1. β-Si3N4(0001) with 6.0 NH2 and 6.0 NH per nm², band of the antisymmetric N-H stretch of weakly hydrogen-bonded NH2 bonded to Si (5 modes per cell) at the reacting site before the step Ru(dmbd)(CO)3 → Ru(dmbd)(CO)2* + CO (dmbd = 2,3-dimethylbutadiene), 1.5 nm² cell: r2SCAN+rVV10 (remark: such values missed their lab check in r2SCAN+rVV10) harmonic wavenumber (intensity-weighted mean) 3600 cm-1, harmonic wavenumber with D in place of H 2654 cm-1
2. bare tetragonal SrTiO3(001), SrO-ended, ordered monolayer of the amine C8H19N (R-NH2 → RNH2*, R = octyl), 3.3 molecules/nm², 1 per cell: BEEF-vdW on rev-vdW-DF2 geometries (remark: not checked against measurements) reaction energy per molecule (from the uncoated surface and the gas, negative if favourable) -0.99 eV
3. A-La2O3, N(O)–V(La), charge -3, spin 1/2, on the O site with 6 La at a mean 2.73 Å, about C1 symmetry, nucleus: O with 4 La at 2.36 to 2.40 Å, 3.0 Å from the atom with the most spin: HSE isotropic ¹⁷O hyperfine coupling a -0.15 MHz, axial ¹⁷O hyperfine coupling b (A∥ = a + 2b) -0.89 MHz, quadrupole coupling eQVzz/h of ¹⁷O 0.31 MHz, field-gradient asymmetry η 0.14, net spin on the atom (in its Voronoi cell) 0.004 electrons, net p spin on the atom (in its PAW sphere) 0.003 electrons
4. Cu (space group Fm-3m), substitutional-interstitial Mn-O pair (Mn on the Cu site), separated by 1.85 Å, 3 host atoms adjacent to both, 3 Cu around O, 108-site supercell: r²SCAN change in the relaxation volume on pairing 1.8 Å³, largest displacement of a host atom 0.36 Å, Bader charge of Mn 0.89 e, shortest Mn-Cu distance 2.52 Å, displacement of Mn off the lattice site 0.06 Å, Bader charge of O -1.09 e
5. amorphous In-Zn-O with In:Zn = 1:1, O atom (bonded to 2 In and 2 Zn; 2.58 Å from the defect) at an O vacancy (charge +2; the missing O was bonded to 3 In and 1 Zn; nearest metals In at 2.0 Å, Zn at 2.2 Å, In at 2.4 Å, In at 2.5 Å and In at 3.5 Å): r²SCAN (remark: not checked against measurements; a learned potential made the glass; without the cell's charged background, about 0.2 eV higher per unit of positive charge; with the core hole its sign may differ) initial-state O 1s binding-energy shift (relative to its element's mean in the defect-free film) 0.58 eV, initial-state O 1s binding-energy shift (relative to the same atom without the defect) 0.15 eV
6. polar orthorhombic (Pca21) ZrO2 with Ge on 3.12% of the cation sites and Sn on 3.12% of the cation sites, stress-free, one quasi-random Zr30GeSnO64 cell: HSE (remark: not checked against measurements) lattice constant a 5.296 Å, lattice constant b 5.045 Å, lattice constant c 5.078 Å
7. the reaction Ti(CH3)2Cp2* → Ti(cyclo[CCHCHCHCH])(CH3)2(Cp)* + H* on Si/Ti-terminated C54-TiSi2(131) (axes a < b < c): rev-vdW-DF2 (remark: this method missed its lab check) activation barrier from the adsorbed reactant 0.93 eV, energy of the transition state relative to the gas-phase reactant -0.94 eV
8. the reaction Si3H8* → SiH3SiHSiH3* + H* on Ni/Si-terminated NiSi(111) precovered with 1.9 (EtCp) per nm², 1.54 nm² cell: rev-vdW-DF2 Si-H distance in the transition state (breaking bond) 1.90 Å, magnitude of the transition state's imaginary frequency (rigid slab) 130 cm-1, net Bader charge on the adsorbate in the transition state -0.42 e, zero-point correction to the forward barrier -0.02 eV
9. amorphous 2:1:3 indium-gallium-zinc oxide, O atom (bonded to 3 In; 3.69 Å from the defect) at interstitial H (charge +1; as a hydroxyl; nearest metals Zn at 2.4 Å, Zn at 2.5 Å, Zn at 2.6 Å, Ga at 2.9 Å and Zn at 3.2 Å): LAK on r2SCAN geometries (remark: such values missed their lab check; a learned potential made the glass; includes a lasting rearrangement of the glass) quadrupole coupling C_Q of ¹⁷O 3.56 MHz
10. cerium-doped α-Ga2O3 (R-3c), 6.25% Ga-site substitution, 2.6×10²¹ cm⁻³, regularly spaced neutral dopants, constrained to the pristine r2SCAN cell, no SO coupling: HSE06 on r2SCAN geometries (remark: not checked against measurements; the valence band edge is ill-defined) computed mean energy of the majority-spin Ce f level in the gap (above the valence band edge) 3.72 eV, computed bottom of the majority-spin Ce f level in the gap (above the valence band edge) 3.71 eV, computed top of the majority-spin Ce f level in the gap (above the valence band edge) 3.72 eV, filling of the majority-spin Ce f level in the gap 100 %, share on Ce of the majority-spin Ce f level in the gap 98 %
11. hexagonal GaN, Ca(Ga)–Si(Ga), charge +1, spin 1/2, about C1 symmetry, nucleus: Ca with 4 N at 2.20 to 2.26 Å, part of the defect, 2.26 Å from the atom with the most spin: PBEsol on HSE06 geometries quadrupole coupling eQVzz/h of ⁴³Ca -1.25 MHz, net spin on the atom (in its Voronoi cell) 0.031 electrons
12. bare anatase TiO2(101), Ta atom (bonded to 5 Cl, and to O of the surface) of intact adsorbed TaCl5, coverage 0.86 per nm²: r2SCAN+rVV10 shortest bond length Ta-Cl 2.30 Å, longest bond length Ta-Cl 2.48 Å, bond length Ta-O (to the surface) 1.99 Å, height above the adsorbate-free surface's top heavy atom 2.0 Å
13. fluorinated monoclinic HfO2(001), with 7.6 bridging F per nm², recoil ejection of O from the surface, kick 25° from the outward normal at a random open azimuth to the O atom, which has 2 O-Hf bonds to the surface and lies 0.21 Å below the highest atom, 1.06 nm² cell at 0 K: r2SCAN+rVV10 on r2SCAN geometries (remark: not checked against measurements) frozen-atom removal energy (to take neutral O far away with every atom frozen) 9.86 eV
14. interstitial H2O (molecular or as 2 OH) in a-In-Ga-Zn-O with In:Ga:Zn = 2:1:2, at a site beside a void where it rests at charge 0 as two hydroxyls, with O bonded to Ga at 1.85 Å, Zn at 1.97 Å, and O bonded to Zn at 2.01 Å, In at 2.13 Å: HSE (remark: a learned potential made the glass; not checked against measurements, and a related check on crystals missed; one site in one model) energy as two hydroxyls less that as the whole molecule -0.45 eV
15. gaseous AlCl2(OSiH3), name: dichloro(siloxo)aluminium: binary-encounter-Bethe (BEB) theory on G0W0 levels//ωB97X-D3(BJ) (remark: not checked against measurements) electron energy at the peak of the ionization cross section 70 eV
16. pristine TiC(100), ordered monolayer of the amine C8H19N (R-NH2 → RNH2*, R = octyl), 5.36 molecules/nm², 1 per cell: optB88-vdW on rev-vdW-DF2 geometries (remark: not checked against measurements; noisy by about 0.05 eV) work function of the uncoated surface 4.69 eV
17. amorphous 2:3:1 indium-gallium-zinc oxide, Ga atom (bonded to 4 O; 2.99 Å from the defect) at interstitial H (charge +1; as a hydroxyl; nearest metals Ga at 2.3 Å, Ga at 2.6 Å, In at 2.6 Å, In at 3.0 Å and Ga at 3.0 Å): LAK on r2SCAN geometries (remark: such values missed their lab check; a learned potential made the glass; the sign means little, as η is near 1) quadrupole coupling C_Q of ⁷¹Ga 8.1 MHz
18. clean 4H-SiC(11-20) surface, C atom (in CH3; bonded to 3 H, and to Si of the surface) of reacted GaMe3 (split into C2H6Ga (on C) and CH3 (on Si)), surface coverage 0.93 nm⁻²: r2SCAN on r2SCAN+rVV10 geometries (remark: other products may be lower) Bader charge of C (ground state) -0.79 e, Bader charge of C (with the core hole, counting its charge) -1.42 e, adsorbate's gain of Bader electrons with the core hole (which overstates the charge transfer) 0.23
19. Fe cluster with 5 atoms on Mo(110), lowest-energy flat-lying configuration: r2SCAN+rVV10 shortest Fe-Fe distance within the cluster 2.45 Å, shortest distance to a surface Mo atom 2.41 Å, net Bader charge on the cluster -0.23 e, net Hirshfeld spin moment on the cluster 15.3 μB, adhesion energy against the free cluster frozen in this shape (positive if bound) 14.75 eV
20. MgO (space group Fm-3m), Sc on Mg's site next to a vacancy of Mg, charge +2, spin 3/2, about C2v symmetry, nucleus: O with 6 Mg at 2.08 to 2.14 Å, 2.93 Å from the atom with the most spin, mean of 4 alike: DD-PBE0 on HSE06 geometries isotropic ¹⁷O hyperfine coupling a -0.91 MHz, axial ¹⁷O hyperfine coupling b (A∥ = a + 2b) -1.63 MHz, quadrupole coupling eQVzz/h of ¹⁷O -0.69 MHz, net spin on the atom (in its Voronoi cell) 0.026 electrons
21. F_O in amorphous In-Ga-Zn-O (In:Ga:Zn = 1:1:4), on O site, pre-defect bond distances to Ga/Zn/Zn = 1.82/1.90/1.94 Å, EC − EF = 0, w.r.t. ½F2 and ½O2: DD-PBE0 (remark: a learned potential made the glass; not checked against measurements; one site in one model) formation energy (charge +1) -0.20 eV
22. gaseous PbI4, name: lead tetraiodide: G0W0@ωB97X-D3(BJ)//ωB97X-D3(BJ) (remark: not checked against measurements) binding energy of occupied level 2 (counted from the highest, with levels of like energy grouped) 10.4 eV, binding energy of occupied level 3 (counted from the highest, with levels of like energy grouped) 11.9 eV, binding energy of occupied level 4 (counted from the highest, with levels of like energy grouped) 16.7 eV, binding energy of occupied level 5 (counted from the highest, with levels of like energy grouped) 21.2 eV, binding energy of occupied level 6 (counted from the highest, with levels of like energy grouped) 22.4 eV
23. aqueous cleavage of the Si-C bond of Si(OH)2-CH2 in the ring Si(OH)2CH2(SiH2CH2) (a cluster model of SiC or SiCO) by HF, 3 additional explicit H₂O, etchant at 1 mol L⁻¹, associative reaction path: DLPNO-CCSD(T)/CBS//B3LYP-D4 plus ωB97M-V/SMD solvation (remark: this method missed its lab check; the change with temperature is unreliable) log10 of the Eyring rate per bond in s⁻¹ (80 °C, 1 mol/L of etchant) -4.2
24. AlAs (F-43m) with Zn on 6.25% of the Al sites (1.4×10²¹ cm⁻³), periodic array of neutral dopants, at the undoped r2SCAN lattice, no spin-orbit coupling: LAK on r2SCAN geometries (remark: not checked against measurements) dopant scattering potential for holes (rms matrix element times cell volume, between states 0.78 Å⁻¹ apart and 0.18 eV from the band edge) 88 eV Å³